Computed values

| formula | space group | system | functional | remark | zone-centre transverse optical phonon frequency [cm^-1] | lab value |
|---|---|---|---|---|---|---|
| rock-salt LaS | - | - | revTPSS | - | 266 | - |
| rock-salt EuTe | Fm-3m | - | r²SCANh | - | 105 | zone-centre TO phonon 102.3 cm⁻¹ (IR measurements) |
| rock-salt SrS | - | - | r²SCAN+D3 | - | 191 | zone-centre TO phonon 194 cm⁻¹ (NaCl type) |
| rutile MnF₂ | P4₂/mnm, no. 136 | - | revPBE | the highest polar mode's | 296 | - |
| delafossite CuFeO2 | R-3m | - | r²SCAN+D4 | the highest polar mode's | 623 | - |
| rubidium zirconium fluoride Rb₂ZrF₆ | P-3m1, no. 164 | - | RPBE | the highest polar mode's | 454 | - |
| 1T-ZrS2 | P-3m1 | - | r²SCAN0 | the highest polar mode's | 344 | - |
| tausonite (TiSrO₃) | - | - | r²SCAN+rVV10 | the highest polar mode's | 545 | - |
| ZnTe | F-43m | - | revPBE | - | 161 | zone-centre TO phonon 5.47 THz |
| ceria (CeO2) | Fm-3m | - | vdW-DF2 | - | 247 | zone-centre TO phonon 283 cm⁻¹ (fluorite, ceramic, F1u mode, IR reflectivity fit) |
| rock-salt NaF | - | - | r²SCAN | - | 262 | zone-centre TO phonon 247 cm⁻¹ (NaCl structure, 298 K, IR reflectivity analysis) |
| scheelite-type SrMoO4 | I41/a | - | r²SCAN+D4 | the highest polar mode's | 813 | - |
| 1T-SnS₂ | - | - | r²SCANh | the highest polar mode's | 350 | - |
| cryolite-type YK₃F₆ | P2₁/c, no. 14 | - | GGA-PBE | the highest polar mode's | 390 | - |
| rock-salt EuS | Fm-3m | - | r²SCAN0 | - | 175 | zone-centre TO phonon 178.4 cm⁻¹ (cubic, IR measurement) |
| zinc-blende CuCl | F-43m, no. 216 | - | PBE+D3 | - | 161 | zone-centre TO phonon 181 cm⁻¹ (single crystal) |
| lithium yttrium fluoride LiYF₄ | I4₁/a, no. 88 | - | r²SCAN+rVV10 | the highest polar mode's | 468 | - |
| spinel ZnFe2O4 | Fd-3m | - | r²SCAN | the highest polar mode's | 508 | - |
| galena (PbS) | Fm-3m, no. 225 | - | PBE0 | - | 28.8 | zone-centre TO phonon 8.1 meV (rock salt, 4 K) |
| rutile MgF₂ | - | - | r²SCAN | the highest polar mode's | 461 | - |
| Ruddlesden-Popper Sr2TiO4 | I4/mmm | - | revPBE+D3 | the highest polar mode's | 543 | - |
| rock-salt TmTe | Fm-3m | 4f electrons in the valence | LDA+U | - | 117 | zone-centre TO phonon 115 cm⁻¹ (IR reflectivity) |
| cubic SrF2 | Fm-3m | - | RPBE | - | 171 | zone-centre TO phonon 217 cm⁻¹ (fluorite, infrared-active F1u mode) |
| Cu3N | Pm-3m | - | revTPSS | the highest polar mode's | 679 | - |
| rock-salt BaO | - | - | SCAN | - | 102 | zone-centre TO phonon 132 cm⁻¹ (cubic) |
| silver tungsten oxide Ag₂WO₄ | Pnn2, no. 34 | - | HSE | the highest polar mode's | 916 | - |
| rutile ZnF2 | P42/mnm | - | revPBE+D3 | the highest polar mode's | 359 | - |
| perovskite KCoF3 | Pm-3m | - | r²SCAN+D3 | the highest polar mode's | 450 | - |
| GaSb-I | - | - | revPBE | - | 205 | zone-centre TO phonon 28.3 meV (zincblende, inelastic neutron scattering) |
| ZnMn2O4 | I41/amd | - | r²SCAN+D4 | the highest polar mode's | 609 | - |
| B2 CsBr | - | - | r²SCAN+D3 | - | 74.4 | zone-centre TO phonon 9.2 meV |
| orthorhombic MnTbO₃ | - | - | RPBE | the highest polar mode's | 530 | - |